Calculated properties

## amorphous HfO2 with 6.7 OH per nm², Si atom (bonded to 3 H and N) of intact adsorbed SiH3(NMe2), coverage 0.84 per nm²
PBEsol ΔSCF on r2SCAN+rVV10 geometries results
remark: not checked against measurements; one small patch, and a learned potential made the glass
core-level Si 2p3/2 binding-energy shift (relative to Si bonded to 3 H and N in gaseous SiH3(NMe2)): -0.86 eV

## α-cristobalite SiO2(101) with 4.9 Q3 silanols (single Si-OH) per nm², reaction O-Co(acac)2* + H2O → O-Co(OH)(acac)* + Hacac (co-reactant's ligand exchange; following O-H* + Co(acac)3 → O-Co(acac)2* + Hacac; the grafted Co is bonded to one O and one OH of the surface), in-plane supercell area 1.63 nm²
rev-vdW-DF2//r2SCAN+rVV10 results
remark: r2SCAN+rVV10 missed its lab check on barriers; a lower path may exist; a spin crossing wasn't calculated
activation barrier (from the adsorbed state): 0.96 eV
reverse barrier (from the adsorbed products): 0.02 eV